Calculated properties

With r2SCAN+rVV10, we obtain for AlF6LiNa2 (space group Pnma, #62) a total magnetic moment per atom of 0.0 μB per atom.

With PBE, we obtain for Au2MgY (space group Fm-3m, #225) (wavelength: 633, thickness: 10) a C* (CIE L*C*h) of 12, a solar absorptance of a flat surface of 29 %, a visible light transmission (VLT) at 10 nm film thickness of 49 %, a hyperbolic bandwidth of 0.00 eV and a ΔR between polarizations at 633 nm of 0 points.

Calculations on AgCrLiO4 (space group I-4, #82) (treated as non-magnetic) with r2SCAN yield a calculated smallest direct gap of 1.62 eV.

With a learned potential, Reuss's bound at 300 K, on a structure that the potential relaxed and DFT didn't, we obtain for B4BeNi4 (space group P-4m2, #115) a MLFF Reuss bound on the bulk modulus at T = 300 K of 216.3 GPa.

Calculations on ClI2In3 (space group C2/m, #12) with r2SCAN+rVV10 yield a calculated energy band gap of 1.1 eV.

Calculations on Ir5CuZn2B2 (space group P4/mbm) with a learned potential, quasi-harmonic to first order, on a structure that the potential relaxed and DFT didn't yield an axial thermal expansivity (1/c)(dc/dT) at 300 K from an ML potential of 5.8 ppm/K.

Calculations on AgBrOPb (space group P4/nmm, #129) with r2SCAN+rVV10 yield a density of 7.71 g/cc, an E_hull (compound itself excluded from the hull) of 9 meV per atom and a cohesive energy of 3.50 eV per atom.

Calculations on chalcopyrite-type zinc silicon phosphide with r2SCAN yield an atomic volume of 19 A^3/atom.